Computed values

1. ScGe (space group Cmcm, orthorhombic): PBEsol (remark: without LO-TO splitting) top optical phonon 267 cm-1
2. YScSi2 (space group Amm2), on the lattice of YScGe2: SevenNet-0 (machine-learned potential) (remark: without LO-TO splitting) top optical phonon 308 cm-1
3. stannite-type Cu2HgGeTe4: PET-OMAD-S (machine-learned potential) (remark: without LO-TO splitting) top optical phonon 216 cm-1
4. Ba3Lu4O9 (space group R32, rhombohedral): SevenNet-l3i5 (machine-learned potential) (remark: without LO-TO splitting) top optical phonon 670 cm-1